First-principles data

Crystal  Case  Functional  Remark  Energy of reactive adsorption from the gas phase, negative for exothermic adsorption [eV]
HfCl₄ on the unpassivated, Ti-terminated (111) surface of TiN  coverage 1.08 per nm², reacted: split into HfCl3 (on Ti) and Cl (on Ti), 1 Hf-Cl bond opened  r2SCAN+rVV10  this method missed its lab check; the slab's magnetism is unchecked; the slab's magnetism is probably much exaggerated; other products may be lower  -4.28
1,3-dimethylimidazol-2-ylidene adsorbed on amorphous SiO2 with 2.1 OSiMe3 and 2.1 OH per nm²  coverage 0.69 per nm², reacted: C5H9N2 (with H from the surface, unbound)  r2SCAN+rVV10  not checked against measurements; one small patch, and a learned potential made the glass; the surface is metastable, as it has a lower form; other products may be lower  -1.65